Calculations on rhombohedral RuCo₃Ag (space group R3m) with MACE-MPA-0 (machine-learned potential) yield a lowest optical phonon at the zone centre (negative if imaginary) of 58.10 cm⁻¹. Calculations on trigonal RhCu₂Al₃ (space group P3̄m1) with PET-OMat-S (machine-learned potential) yield a lowest optical phonon at the zone centre (negative if imaginary) of 104.0 cm⁻¹.